First-principles data

Cu2ZnGeTe4 (I-42m), dilute Mn solute by r²SCAN+rVV10 (remark: it replaces Zn) → solution energy at the solubility limit 0.11 eV, solute relaxation volume 4.7 Å³ per solute atom, μ_solute 4.3 Bohr magnetons
CaLaCo4B4 (P4/mmm), dilute Al solute by r²SCAN (remark: it replaces B) → solution energy at the solubility limit 1.26 eV, solute relaxation volume 7.1 Å³ per solute atom
L12 Pt3Ag (Pm-3m), dilute Mn solute by r²SCAN (remark: it replaces Ag) → solution energy at the solubility limit -0.03 eV, solute relaxation volume -2.3 Å³ per solute atom, μ_solute 4.1 Bohr magnetons
monoclinic Nb₆C₅, single cobalt impurity atom by r²SCAN (remark: it replaces Nb) → solution energy at the solubility limit 1.95 eV, solute relaxation volume -1.9 Å³ per solute atom, μ_solute 1.7 Bohr magnetons
2H-TaS2 (P63/mmc), dilute C solute on S's site by r²SCAN+rVV10 → solution energy at the solubility limit 2.34 eV, solute relaxation volume 1.3 Å³ per solute atom
YCu₂ (#74), single manganese impurity atom by r²SCAN (remark: it replaces Cu) → solution energy at the solubility limit 0.49 eV, solute relaxation volume 4.5 Å³ per solute atom, μ_solute 3.8 Bohr magnetons
W₂C (ditungsten carbide) (#60), single gallium impurity atom by r²SCAN (remark: it replaces W) → solution energy at the solubility limit 1.99 eV, solute relaxation volume 0.0 Å³ per solute atom
MnCoP (Pnma), dilute Si solute by r²SCAN (remark: it replaces P) → solution energy at the solubility limit 0.04 eV, solute relaxation volume 1.9 Å³ per solute atom